When Mn2As2Se5 (space group P6_3/mmc) is calculated with r2SCAN+rVV10, the largest atom-resolved magnetic moment is 4.29 μ_B, the magnetisation μ0M is 0.00 T and the energy change from FM to the most stable non-FM ordering is -87.2 meV per magnetic atom.
When MnFeSe2I (space group C2/m) is calculated with r2SCAN+rVV10, the largest atom-resolved magnetic moment is 4.20 μ_B, the magnetisation μ0M is 0.00 T and the energy change from FM to the most stable non-FM ordering is -199 meV per magnetic atom.
We ran r2SCAN on Mg4Ti3VN8 (space group R-3m) and found that its largest atom-resolved magnetic moment is 0.70 μ_B, its magnetisation μ0M is 0.00 T, its absolute DOS spin polarization at EF is 0.00 % and its energy change from FM to the most stable non-FM ordering is -7 meV per magnetic atom.
We ran r2SCAN+U on Ni3TiO5 (space group P-1) and found that its largest atom-resolved magnetic moment is 1.68 μ_B, its magnetisation μ0M is 0.00 T and its energy change from FM to the most stable non-FM ordering is -75 meV per magnetic atom.
When Ca4NiO5 (space group C2/m) is calculated with r2SCAN+U (remark: the magnetic order is undecided), the largest atom-resolved magnetic moment is 1.72 μ_B, the magnetisation μ0M is 0.18 T and the energy change from FM to the most stable non-FM ordering is 0.0 meV per magnetic atom.
We ran r2SCAN+U on Mn3GaO6 (space group Ia-3) and found that its largest atom-resolved magnetic moment is 3.33 μ_B, its magnetisation μ0M is 0.00 T and its energy change from FM to the most stable non-FM ordering is -15 meV per magnetic atom.
We ran r2SCAN on HfFeZn2 (space group P3m1) (remark: the magnetic order is undecided) and found that its largest atom-resolved magnetic moment is 2.35 μ_B, its magnetisation μ0M is 0.28 T, its absolute DOS spin polarization at EF is 14 % and its energy change from FM to the most stable non-FM ordering is 1 meV per magnetic atom.
When Zn7FeScO10 (space group R3m) is calculated with r2SCAN+U, the largest atom-resolved magnetic moment is 3.77 μ_B, the magnetisation μ0M is 0.00 T and the energy change from FM to the most stable non-FM ordering is -238 meV per magnetic atom.